Simulation summary

Crystal  Space group  Case  Method  Remark  Result
Mg1 Ni1 Si1  Pnma  (010)-oriented surface, 5.9-Å-thick slab  HSE12s  -  work function φ 4.29 eV
Ag4 O4 S1 Te1  P213  titanium substitutional on silver (Ti_Ag) (6-fold site), 1 of 16 replaced  GGA-PBEsol  -  cell spin magnetic moment 1 Bohr magnetons; maximum atom-resolved spin moment 0.494 Bohr magnetons
Ca3Nb3Ir6Al2Zn  F222  -  HSE06  doubtful: it includes the strain energy of another functional's geometry  formation energy from the elements -0.63 eV/atom
Al6 Sc2 Y1  P6/mmm  -  GGA-PBEsol  without LO-TO splitting  top zone-centre optical mode 420 cm-1